LiZn2InSe4 [I-42m], (102) surface by r2SCAN+rVV10 → γ_surf 0.57 J m-2
YF3 [#221], (100) facet by r2SCAN+rVV10 (remark: may be polar) → γ_surf 1.92 J m-2
Bi2PdNiSr [#11], (100) facet, NSP calculation by r2SCAN → γ_surf 0.61 J m-2
PbNaRbO3 [#63], (131) facet by r2SCAN → γ_surf 0.56 J m-2
tetragonal Fe2B [#140], (001) facet by r2SCAN → γ_surf 2.80 J m-2
Fe12Mn17 [#217], (211) facet by r2SCAN → γ_surf 1.92 J m-2
Cd5Au2Ba [#71], (121) facet by r2SCAN → γ_surf 0.64 J m-2
AgZnInTe3 [C2221], (101) surface by r2SCAN+rVV10 → γ_surf 0.40 J m-2